## Ni1 Ru3 (#47), +2% (001) biaxial strain
LDA results
electronic DOS in a window of about ±0.2 eV centered on the Fermi energy: 1.214 states/eV per atom
average Fermi velocity: 3.762 10⁵ m/s

## Al3 B3 N5 Sb1 (#8)
PBEsol results
cell volume per atom: 11 Å3/atom

## YIn3N4 (Pmmm)
PET-OMat-S (machine-learned potential) results
cell volume per atom: 14 Å3/atom

## Fe5 Mn2 Pt1 (#38), lattice fixed to that of Mn2Fe5Ni
PBEsol results
electronic DOS in a window of about ±0.2 eV centered on the Fermi energy: 1.461 states/eV per atom
spin polarisation near the Fermi level: 8.23 %
max. atomic spin moment ms: 2.158 μB